Relaxed structures from a DFT study of Si2H6 adsorbed on Co/Si-terminated CoSi(100) precovered with 3.4 CH2CHCH2 per nm²

They can include metastable forms and reference structures, such as a clean host or a free molecule. Learned potentials proposed many of the starting structures, and made any amorphous part.

A slab (C12Co48H26Si50), relaxed in rev-vdW-DF2 with the first 48 atoms held:
136
Lattice="12.4992 0 0 -3.1248 9.3744 0 0 0 27.5" pbc="T T F"
Co 0 2.219 6
Co 6.25 2.219 6
Co 3.125 5.344 6
Co 9.374 5.344 6
Co 0 8.469 6
Co 6.25 8.469 6
Si 0.983 0 6.055
Si 7.232 0 6.055
Si 4.107 3.125 6.055
Si 10.357 3.125 6.055
Si 0.983 6.25 6.055
Si 7.232 6.25 6.055
Si 4.687 0.58 6.874
Si 10.937 0.58 6.874
Co 2.468 1.562 6.929
Co 8.718 1.562 6.929
Si 1.562 3.704 6.874
Si 7.812 3.704 6.874
Co -0.657 4.687 6.929
Co 5.593 4.687 6.929
Si -1.562 6.829 6.874
Si 4.687 6.829 6.874
Co 2.468 7.812 6.929
Co 8.718 7.812 6.929
Co 4.687 2.468 8.21
Co 10.937 2.468 8.21
Co 1.562 5.593 8.21
Co 7.812 5.593 8.21
Co -1.562 8.718 8.21
Co 4.687 8.718 8.21
Si 0.58 1.562 8.264
Si 6.829 1.562 8.264
Si 3.704 4.687 8.264
Si 9.954 4.687 8.264
Si 0.58 7.812 8.264
Si 6.829 7.812 8.264
Co 5.344 0 9.138
Co 11.594 0 9.138
Si 3.125 0.983 9.084
Si 9.374 0.983 9.084
Co 2.219 3.125 9.138
Co 8.469 3.125 9.138
Si 0 4.107 9.084
Si 6.25 4.107 9.084
Co -0.906 6.25 9.138
Co 5.344 6.25 9.138
Si 3.125 7.232 9.084
Si 9.374 7.232 9.084
Co 0.021 2.243 10.419
Co 6.27 2.243 10.418
Co 3.142 5.347 10.418
Co 9.392 5.347 10.418
Co 0.012 8.468 10.416
Co 6.262 8.468 10.417
Si 4.112 3.147 10.489
Si 10.361 3.146 10.489
Si 0.98 6.23 10.502
Si 7.23 6.23 10.502
Si -2.143 9.366 10.482
Si 4.107 9.366 10.482
Si 4.699 0.576 11.264
Si 10.949 0.575 11.265
Co 2.475 1.554 11.312
Co 8.725 1.554 11.312
Si 1.583 3.67 11.348
Si 7.833 3.67 11.349
Si -1.556 6.802 11.341
Si 4.694 6.802 11.341
Co 2.471 7.761 11.323
Co 8.721 7.762 11.323
Co -0.655 4.68 11.376
Co 5.595 4.679 11.375
Co 4.754 2.491 12.567
Co 11.004 2.491 12.568
Co 1.592 5.532 12.603
Co 7.841 5.532 12.603
Co -1.559 8.714 12.57
Co 4.69 8.714 12.571
Si 0.609 1.559 12.818
Si 6.86 1.56 12.82
Si 0.587 7.764 12.82
Si 6.836 7.764 12.82
Si 3.718 4.668 12.873
Si 9.968 4.668 12.875
Co 2.196 9.346 13.315
Co 8.445 9.346 13.318
Si 3.236 0.877 13.403
Si 9.485 0.876 13.404
Co -0.859 6.166 13.526
Co 5.391 6.165 13.524
Co 2.305 2.958 13.572
Co 8.555 2.959 13.573
Si 3.147 7.199 13.569
Si 9.397 7.199 13.568
Si 0.05 4.041 13.674
Si 6.298 4.041 13.673
C 2.489 2.224 15.537
C 1.742 3.422 15.499
C 7.993 3.437 15.5
C 0.24 3.476 15.522
C 6.49 3.478 15.521
C -1.736 6.238 15.505
C 4.515 6.23 15.498
C -0.44 6.767 15.476
C 5.808 6.767 15.473
C 3.274 7.073 15.491
C 9.528 7.086 15.493
C 8.751 2.249 15.55
H -0.201 2.472 15.63
H 6.059 2.471 15.627
H -0.303 7.848 15.572
H 5.937 7.849 15.572
H 8.495 4.378 15.747
H 1.963 1.292 15.769
H 8.239 1.31 15.79
H 2.254 4.354 15.761
H 4.385 5.181 15.777
H 10.627 5.189 15.784
H 0.397 6.164 15.828
H 6.649 6.169 15.826
H 3.528 2.258 15.875
H 9.795 2.299 15.87
H 3.431 8.064 15.943
H 9.693 8.082 15.932
H 2.416 6.587 15.969
H 8.667 6.611 15.979
H -0.159 4.142 16.303
H 6.083 4.139 16.301
H 10.639 0.122 17.354
H 1.684 0.317 18.229
H 0.572 2.384 18.843
Si 7.956 9.264 18.766
H 8.063 7.791 18.99
Si 0.656 0.921 19.132
H 10.044 0.443 19.687
H 1.097 0.737 20.546

A slab (C12Co48H26Si50), relaxed in rev-vdW-DF2 with the first 48 atoms held:
136
Lattice="12.4992 0 0 -3.1248 9.3744 0 0 0 27.5" pbc="T T F"
Co 0 2.219 6
Co 6.25 2.219 6
Co 3.125 5.344 6
Co 9.374 5.344 6
Co 0 8.469 6
Co 6.25 8.469 6
Si 0.983 0 6.055
Si 7.232 0 6.055
Si 4.107 3.125 6.055
Si 10.357 3.125 6.055
Si 0.983 6.25 6.055
Si 7.232 6.25 6.055
Si 4.687 0.58 6.874
Si 10.937 0.58 6.874
Co 2.468 1.562 6.929
Co 8.718 1.562 6.929
Si 1.562 3.704 6.874
Si 7.812 3.704 6.874
Co -0.657 4.687 6.929
Co 5.593 4.687 6.929
Si -1.562 6.829 6.874
Si 4.687 6.829 6.874
Co 2.468 7.812 6.929
Co 8.718 7.812 6.929
Co 4.687 2.468 8.21
Co 10.937 2.468 8.21
Co 1.562 5.593 8.21
Co 7.812 5.593 8.21
Co -1.562 8.718 8.21
Co 4.687 8.718 8.21
Si 0.58 1.562 8.264
Si 6.829 1.562 8.264
Si 3.704 4.687 8.264
Si 9.954 4.687 8.264
Si 0.58 7.812 8.264
Si 6.829 7.812 8.264
Co 5.344 0 9.138
Co 11.594 0 9.138
Si 3.125 0.983 9.084
Si 9.374 0.983 9.084
Co 2.219 3.125 9.138
Co 8.469 3.125 9.138
Si 0 4.107 9.084
Si 6.25 4.107 9.084
Co -0.906 6.25 9.138
Co 5.344 6.25 9.138
Si 3.125 7.232 9.084
Si 9.374 7.232 9.084
Co 0.021 2.243 10.419
Co 6.271 2.244 10.419
Co 3.142 5.348 10.418
Co 9.391 5.347 10.418
Co 0.012 8.468 10.417
Co 6.262 8.468 10.418
Si 4.111 3.147 10.491
Si 10.361 3.147 10.491
Si 0.98 6.231 10.503
Si 7.23 6.231 10.503
Si -2.143 9.367 10.483
Si 4.107 9.367 10.483
Si 4.7 0.575 11.265
Si 10.95 0.575 11.265
Co 2.476 1.555 11.313
Co 8.725 1.555 11.313
Si 1.583 3.671 11.349
Si 7.833 3.671 11.35
Si -1.555 6.803 11.341
Si 4.694 6.803 11.341
Co 2.472 7.762 11.324
Co 8.721 7.762 11.324
Co -0.656 4.68 11.376
Co 5.594 4.68 11.376
Co 4.756 2.491 12.569
Co 11.005 2.492 12.57
Co 1.592 5.533 12.603
Co 7.841 5.533 12.604
Co -1.558 8.715 12.572
Co 4.691 8.715 12.572
Si 0.611 1.56 12.82
Si 6.86 1.561 12.821
Si 0.587 7.766 12.82
Si 6.836 7.765 12.822
Si 3.718 4.669 12.872
Si 9.967 4.669 12.874
Co 2.196 9.347 13.317
Co 8.446 9.347 13.317
Si 3.236 0.877 13.404
Si 9.486 0.876 13.404
Co -0.86 6.166 13.525
Co 5.388 6.167 13.527
Co 2.307 2.959 13.573
Co 8.555 2.958 13.576
Si 3.147 7.2 13.571
Si 9.397 7.2 13.57
Si 0.051 4.043 13.677
Si 6.299 4.044 13.676
C 2.499 2.235 15.542
C 8.738 2.232 15.547
C 1.751 3.432 15.497
C 7.993 3.43 15.502
C 0.248 3.484 15.525
C 6.491 3.483 15.524
C -1.735 6.23 15.498
C 4.51 6.23 15.503
C -0.441 6.768 15.473
C 5.803 6.767 15.478
C 3.269 7.074 15.494
C 9.525 7.076 15.492
H -0.19 2.479 15.637
H 6.052 2.479 15.635
H -0.312 7.849 15.573
H 5.931 7.849 15.579
H 2.262 4.367 15.744
H 1.974 1.303 15.783
H 8.21 1.301 15.781
H 8.506 4.362 15.756
H 4.379 5.18 15.781
H 10.634 5.181 15.78
H 0.398 6.17 15.83
H 6.644 6.169 15.828
H 3.541 2.273 15.869
H 9.779 2.267 15.879
H 3.428 8.065 15.948
H 9.685 8.068 15.941
H 2.409 6.589 15.972
H 8.666 6.592 15.973
H -0.148 4.149 16.307
H 6.092 4.149 16.304
H 1.895 5.091 18.26
H 4.273 7.853 18.737
H 5.421 5.734 19.011
Si 2.303 5.511 19.637
Si 4.365 6.624 19.581
H 1.244 6.403 20.194
H 2.394 4.29 20.491
H 4.772 7.02 20.962

A slab (C12Co48H20Si48), relaxed in rev-vdW-DF2 with the first 48 atoms held:
128
Lattice="12.4992 0 0 -3.1248 9.3744 0 0 0 27.5" pbc="T T F"
Co 0 2.219 6
Co 6.25 2.219 6
Co 3.125 5.344 6
Co 9.374 5.344 6
Co 0 8.469 6
Co 6.25 8.469 6
Si 0.983 0 6.055
Si 7.232 0 6.055
Si 4.107 3.125 6.055
Si 10.357 3.125 6.055
Si 0.983 6.25 6.055
Si 7.232 6.25 6.055
Si 4.687 0.58 6.874
Si 10.937 0.58 6.874
Co 2.468 1.562 6.929
Co 8.718 1.562 6.929
Si 1.562 3.704 6.874
Si 7.812 3.704 6.874
Co -0.657 4.687 6.929
Co 5.593 4.687 6.929
Si -1.562 6.829 6.874
Si 4.687 6.829 6.874
Co 2.468 7.812 6.929
Co 8.718 7.812 6.929
Co 4.687 2.468 8.21
Co 10.937 2.468 8.21
Co 1.562 5.593 8.21
Co 7.812 5.593 8.21
Co -1.562 8.718 8.21
Co 4.687 8.718 8.21
Si 0.58 1.562 8.264
Si 6.829 1.562 8.264
Si 3.704 4.687 8.264
Si 9.954 4.687 8.264
Si 0.58 7.812 8.264
Si 6.829 7.812 8.264
Co 5.344 0 9.138
Co 11.594 0 9.138
Si 3.125 0.983 9.084
Si 9.374 0.983 9.084
Co 2.219 3.125 9.138
Co 8.469 3.125 9.138
Si 0 4.107 9.084
Si 6.25 4.107 9.084
Co -0.906 6.25 9.138
Co 5.344 6.25 9.138
Si 3.125 7.232 9.084
Si 9.374 7.232 9.084
Co 0.024 2.227 10.42
Co 6.254 2.235 10.419
Co 3.154 5.364 10.419
Co 9.394 5.351 10.403
Co 0.017 8.49 10.424
Co 6.259 8.461 10.409
Si 4.107 3.125 10.508
Si 10.36 3.126 10.482
Si 7.23 6.237 10.494
Si 0.99 6.273 10.476
Si -2.138 9.368 10.503
Si 4.096 9.364 10.487
Si 4.699 0.562 11.331
Si 10.943 0.569 11.274
Co 8.733 1.513 11.285
Si 1.6 3.696 11.298
Si 7.825 3.671 11.29
Co -0.662 4.692 11.307
Si -1.554 6.796 11.348
Si 4.712 6.8 11.319
Co 8.724 7.766 11.316
Co 2.468 1.54 11.407
Co 5.61 4.654 11.39
Co 2.468 7.792 11.39
Co 1.617 5.605 12.543
Co 4.696 2.453 12.594
Co 10.997 2.491 12.586
Co 7.869 5.551 12.568
Co -1.551 8.66 12.585
Co 4.711 8.7 12.566
Si 0.619 1.524 12.837
Si 6.839 1.554 12.841
Si 9.981 4.699 12.843
Si 6.854 7.787 12.815
Si 3.735 4.661 12.861
Si 0.577 7.777 12.871
Co 8.538 3.018 13.339
Co 8.444 9.347 13.339
Si 9.468 0.902 13.428
Si 0.104 4.034 13.37
Co 2.184 3.097 13.517
Co 5.429 6.168 13.469
Co 2.269 9.309 13.478
Si 3.24 0.86 13.63
Si 6.415 3.964 13.614
Co -0.82 6.057 13.588
Si 3.269 7.114 13.605
Si 9.387 7.203 13.602
C 5.958 0.397 15.428
C 2.563 0.952 15.449
C 1.793 2.236 15.404
C 5.931 6.746 15.397
C 2.092 8.581 15.445
H 7.045 0.369 15.541
C 2.465 3.463 15.525
C 6.182 4.2 15.527
C 5.38 5.459 15.478
C -1.844 5.889 15.465
H 7.003 6.88 15.507
C 9.524 6.867 15.505
C 2.728 7.23 15.454
H 0.716 2.195 15.604
H 10.389 4.836 15.597
C -0.508 6.275 15.618
H 1.928 0.084 15.672
H 4.327 5.362 15.744
H 2.009 6.44 15.689
H 5.346 7.62 15.683
H 5.486 1.323 15.759
H 3.529 3.442 15.769
H 1.054 8.634 15.764
H 1.932 4.354 15.859
H -0.296 7.309 15.893
H 5.661 3.372 16.025
H 7.175 4.331 15.986
H 0.219 5.54 15.965
H 8.632 6.436 15.974
H 9.792 7.796 16.032
H 3.371 1.009 16.196
H 3.559 7.174 16.17
